Computed values

We ran HSEsol on Ca$_{7}$Sc$_{16}$TiSe$_{32}$ (calcium scandium titanium selenide) [C2/m, monoclinic] (remark: the magnetic order is undecided) and found that its maximum local magnetic moment is 1.50 μ_B and its magnetization is 0.02 T. We ran r²SCAN on RbCu$_{2}$(SO$_{4}$)$_{2}$(OH)·H$_{2}$O [Cm, monoclinic] and found that its maximum local magnetic moment is 0.70 μ_B, its magnetization is 0.00 T and its energy of the lowest non-ferromagnetic order relative to the ferromagnetic state is -2 meV per magnetic atom. When intermetallic Mn$_{5}$Rh$_{6}$Al [Cmmm, orthorhombic] is calculated with r²SCAN, the maximum local magnetic moment is 3.93 μ_B, the magnetization is 0.00 T, the magnitude of the spin polarisation of the Fermi-level density of states is 0.00 % and the energy of the lowest non-ferromagnetic order relative to the ferromagnetic state is -27 meV per magnetic atom. We ran r2SCAN+rVV10 on In15Ge16TcTe48 [C2] (remark: the magnetic order is undecided) and found that its maximum local magnetic moment is 1.55 μ_B, its magnetization is 0.01 T and its energy of the lowest non-ferromagnetic order relative to the ferromagnetic state is 0.0 meV per magnetic atom. When MnFeCo2 [P4/mmm] is calculated with r²SCAN, the maximum local magnetic moment is 3.25 μ_B, the magnetization is 2.33 T, the magnitude of the spin polarisation of the Fermi-level density of states is 20 % and the energy of the lowest non-ferromagnetic order relative to the ferromagnetic state is 254 meV per magnetic atom. We ran r²SCAN on V$_{16}$SbSe$_{15}$ [Cm, monoclinic] and found that its maximum local magnetic moment is 2.38 μ_B, its magnetization is 0.00 T, its magnitude of the spin polarisation of the Fermi-level density of states is 0.00 % and its energy of the lowest non-ferromagnetic order relative to the ferromagnetic state is -199.5 meV per magnetic atom. When Ca$_{16}$RhSi$_{7}$O$_{32}$ [P1, triclinic] is calculated with r²SCAN (remark: the magnetic order is undecided), the maximum local magnetic moment is 0.44 μ_B, the magnetization is 0.02 T and the energy of the lowest non-ferromagnetic order relative to the ferromagnetic state is 0.0 meV per magnetic atom. When Bi6IrO12 [R-3] is calculated with r²SCAN, the maximum local magnetic moment is 1.01 μ_B, the magnetization is 0.00 T and the energy of the lowest non-ferromagnetic order relative to the ferromagnetic state is -83 meV per magnetic atom.